| Formula | Symmetry | Functional | Remark | ΔE_mix vs. Cmcm BaLu₂O₄ and Cmcm PbLu₂O₄ [meV per atom] |
|---|---|---|---|---|
| BaPbLu4O8 | Amm2 | HSE | doubtful: the cell and its end members may not have kept one structure | 0.338 |